{"compound": "Ti₃CuAl₂", "space_group": "P2/m", "method": "r2SCAN", "unit-cell parameter a [Å]": 4.847, "b [Å]": 5.519, "cell length c [Å]": 6.887, "crystallographic density D_x [g/cm3]": 4.707, "mean nearest-neighbour distance [Å]": 2.742, "angle β between the conventional lattice vectors a and c [deg]": 90.96}